{"formula": "GeCr2O4", "sg": "Fd-3m", "xc": "GGA-PBE", "remark": "not the ground state", "volume [Å³/atom]": 11.7}
{"formula": "B27 titanium monosilicide", "case": "+2% uniaxial strain along [001]", "xc": "PET-OMat-S (machine-learned potential)", "volume [Å³/atom]": 15.1}